Simulation summary

| crystal | case | functional | bond length Mo-O [Å] | shortest bond length Mo-Mo [Å] | longest bond length Mo-Mo [Å] | shortest bond length Mo-N (to the adsorbate) [Å] | longest bond length Mo-N (to the adsorbate) [Å] |
|---|---|---|---|---|---|---|---|
| O-covered Mo(110) (0.50 ML, threefold sites, 2×1) | surface Mo atom (bonded to O and 10 Mo, and to 2 N of the adsorbate; 1.1 Å below the adsorbate-free surface's top heavy atom) beside intact adsorbed benzotriazole, coverage 0.89 per nm² | r2SCAN+rVV10 | 2.07 | 2.63 | 3.17 | 2.30 | 2.65 |